B2 NiMn (space group No. 221), +2% axial strain along [001] at fixed cross-section by PBEsol+SOC -> magnetic moment per atom 2.16 μB/atom
KCd₂Mg₂As₃ (space group No. 166) by DFT-HSE06 -> calculated direct gap Eg,dir 0.515 eV
BaCdTiSe4 (space group P21/m), +2% biaxial strain in the (100) plane by DFT-PBEsol -> average volume per atom 28.2 Å³/atom
AgPS (space group Pnma) by DFT-r2SCAN -> average volume per atom 20.7 Å³/atom
Sc₄Ta₂O₁₁ (space group No. 2) by DFT-PBEsol (remark: doubtful) -> hole effective mass (harmonic mean over directions) 1.872 m_0
Sc4Au3Zn (space group P4/mmm) by MACE-MPA-0 (machine-learned potential) -> average volume per atom 19.5 Å³/atom
Ca2LaNaSe4 (space group Cmmm) by DFT-r2SCAN -> hole effective mass (harmonic mean over directions) 0.604 m_0
W₂Ru₅ (space group No. 166) by r2SCAN+SOC -> density of states within about 0.2 eV of the Fermi energy 1.097 states/eV per atom
Au₂Cu (space group No. 63) by DFT-PBEsol -> density of states within about 0.4 eV of the Fermi energy 0.284 states/eV per atom, energy relative to the I4/mmm ordering 17.31 meV atom⁻¹
Sr₂Ag₄Si₃ (space group No. 119) by PET-OMat-S (machine-learned potential) -> ΔEf -0.24 eV per atom
Hg₄GeSTe₄ (space group No. 107) by DFT-PBEsol -> volumetric mass density 8.791 g/cm³, average nearest-neighbour interatomic distance 2.767 Å, unit cell dimension a 4.081 Å, unit-cell parameter c 32.15 Å, average of the 6 shortest interatomic distances from the Hg site 3.032 Å
CaLaCo₄Ge₄ (space group No. 123) by DFT-r2SCAN -> density of states within about 0.2 eV of the Fermi energy 0.600 states/eV per atom, Voigt–Reuss–Hill shear modulus 68.59 GPa, VRH Young's modulus 170.5 GPa, elastic stiffness c11 212.1 GPa, elastic stiffness c12 64.81 GPa, elastic stiffness c13 78.78 GPa